DFT results

OFR2 predicts that the neutral V_S defect (next to 1 Ca, 1 Sr and 2 Y) in rhombohedral SrCaY4S8 (R3m) (28 atoms per supercell, pure elements as reference) (remark: doubtful: it includes the strain energy of another functional's geometry) has an E_f of 4.77 eV.
HSE06 gives Ag5PO4Se (P4/nmm) a calculated largest eigenvalue gap in the neighborhood of the Fermi level of 1.382 eV and a calculated E_LUMO − E_HOMO of 1.382 eV.